First-principles data

CuPtZr4 in I422 was studied in PBEsol, where its DOS near EF (about ±0.2 eV) equals 1.062 states/eV per atom, its isotropic shear modulus μ (Hill approximation) equals 31.45 GPa, its Hill-averaged Young's modulus equals 87.62 GPa, its C11 equals 190.2 GPa, its C12 equals 124.2 GPa and its C13 equals 101.5 GPa.